Calculated properties

transition-state theory on ωB97M-V//r2SCAN+rVV10 predicts that MoO2Cl2 adsorbed on HfO₂(-111) (monoclinic, chlorinated, terminal Cl 2.3/nm², bridging Cl 6.9/nm²) (slab cell with a surface area of 1.31 nm²) (remark: not checked against measurements; includes the strain of a crowded layer) has a lg(k_des/s⁻¹), molecular desorption, T = 150 °C of 11.6 and a lg(k_des/s⁻¹), molecular desorption, T = 250 °C of 12.6. transition-state theory on ωB97M-V//r2SCAN+rVV10 predicts that bis(ethylcyclopentadienyl)ruthenium adsorbed on a full inhibitor layer of octylphosphonic acid (bound by OctPO3H2 + NH2* → PC8H18O3* + NH3; 4.3 per nm²), less one molecule per cell, on amorphous Si3N4 with 4.3 NH2 and 4.3 NH per nm² (1.16 nm² cell) (remark: not checked against measurements; one patch of a glass that a learned potential made; the reference layer relaxed to a lower form; the slab has a lower form; with estimated vibrations) has a lg(k_des/s⁻¹), molecular desorption, T = 150 °C of 10.8 and a lg(k_des/s⁻¹), molecular desorption, T = 250 °C of 12.3. transition-state theory on ωB97M-V//r2SCAN+rVV10 predicts that Si3H8 adsorbed on H/Si(110) (1 H on each first-layer Si) (slab cell with a surface area of 1.25 nm²) (remark: not checked against measurements) has a lg(k_des/s⁻¹), molecular desorption, T = 150 °C of 12.3. transition-state theory on rev-vdW-DF2//r2SCAN+rVV10 gives bis(acetylacetonato)dicarbonylruthenium adsorbed on a full inhibitor layer of acetylacetone (enol) (bound by Hacac → C5H7O2* + ½ H2; 2.5 per nm²) on bare Ru(0001) (1.57 nm² cell) (remark: not checked against measurements; the adsorbed precursor has a lower state, perhaps behind a barrier; the inhibitors move aside, over an unknown barrier; with estimated vibrations) a lg(k_des/s⁻¹), molecular desorption, T = 150 °C of 11.3. transition-state theory on optB88-vdW//r2SCAN+rVV10 gives tricarbonyl(trimethylenemethane)ruthenium adsorbed on a full inhibitor layer of benzoic acid (bound by PhCOOH → C7H5O2* + ½ H2; 5.6 per nm²), less one molecule per cell, on clean (100) surface of TiN (slab cell with a surface area of 1.78 nm²) (remark: not checked against measurements; with estimated vibrations) a lg(k_des/s⁻¹), molecular desorption, T = 150 °C of 12.7. transition-state theory on r2SCAN+rVV10 predicts that Mo(CO)6 adsorbed on Cu(100), with half a layer of Cl in fourfold hollows (c(2×2)) (1.01 nm² cell) (remark: not checked against measurements) has a lg(k_des/s⁻¹), molecular desorption, T = 150 °C of 12.9. transition-state theory on rev-vdW-DF2//r2SCAN+rVV10 gives tricarbonyl(trimethylenemethane)ruthenium adsorbed on a full inhibitor layer of aniline (bound by aniline + OH* → C6H6N* + H2O; 3.6 per nm²) on wurtzite-structure (B4) CoO(0001) with 5.7 bridging OH per nm², standing in for the native oxide of cobalt (slab cell with a surface area of 1.40 nm²) (remark: not checked against measurements; this method nearly closes the oxide's gap; with estimated vibrations) a lg(k_des/s⁻¹), molecular desorption, T = 150 °C of 12.2. transition-state theory on rev-vdW-DF2//r2SCAN+rVV10 predicts that HfCl4 adsorbed on a full inhibitor layer of trimethoxy(propyl)silane (bound by Si(nPr)(OMe)3 → SiC6H15O3* + ½ H2; 1.8 per nm²) on clean Pt(111) (slab cell with a surface area of 1.67 nm²) (remark: not checked against measurements; with estimated vibrations) has a lg(k_des/s⁻¹), molecular desorption, T = 150 °C of 4.5, a lg(k_des/s⁻¹), molecular desorption, T = 250 °C of 6.9 and a lg(k_des/s⁻¹), molecular desorption, T = 350 °C of 8.5. transition-state theory on HSE06-D3(BJ)//r2SCAN+rVV10 gives HfCl4 adsorbed on a full inhibitor layer of (dimethylamino)trimethylsilane (bound by SiMe3(NMe2) + H* → SiC3H9* + C2H7N; 2.5 per nm²) on α-cristobalite SiO2(101) with 4.9 single silanols per nm² (1.63 nm² cell) (remark: not checked against measurements; with estimated vibrations) a lg(k_des/s⁻¹), molecular desorption, T = 150 °C of 11.9 and a lg(k_des/s⁻¹), molecular desorption, T = 250 °C of 12.8. transition-state theory on optB88-vdW//r2SCAN+rVV10 gives HfCl4 adsorbed on a full inhibitor layer of bis(dimethylamino)dimethylsilane (bound by SiMe2(NMe2)2 + H* → SiC4H12N* + C2H7N; 1.8 per nm²) on non-crystalline Al₂O₃ with 7.2 surface OH groups per square nanometer (slab cell with a surface area of 1.11 nm²) (remark: not checked against measurements; one patch of a glass that a learned potential made; the slab has a lower form; with estimated vibrations) a lg(k_des/s⁻¹), molecular desorption, T = 150 °C of 2.9, a lg(k_des/s⁻¹), molecular desorption, T = 250 °C of 5.6 and a lg(k_des/s⁻¹), molecular desorption, T = 350 °C of 7.4. transition-state theory on rev-vdW-DF2//r2SCAN+rVV10 gives H2 adsorbed on amorphous TiO₂ with 4.1 OH per nm², carrying the product of O-H* + MoO₂Br₂ → O-MoO₂Br* + HBr (slab cell with a surface area of 1.46 nm²) (remark: not checked against measurements; one patch of a glass that a learned potential made; the precursor's own reaction is doubtful) a lg(k_des/s⁻¹), molecular desorption, T = 150 °C of 12.6, a lg(k_des/s⁻¹), molecular desorption, T = 250 °C of 12.6, a lg(k_des/s⁻¹), molecular desorption, T = 350 °C of 12.5 and a lg(k_des/s⁻¹), molecular desorption, T = 450 °C of 12.5. transition-state theory on r2SCAN+rVV10 gives RuO4 adsorbed on 4H-SiC(0001):H (one Si–H bond per topmost Si) (slab cell with a surface area of 0.98 nm²) (remark: not checked against measurements; on the hexagonally stacked one of this polytype's two terraces) a lg(k_des/s⁻¹), molecular desorption, T = 150 °C of 12.8.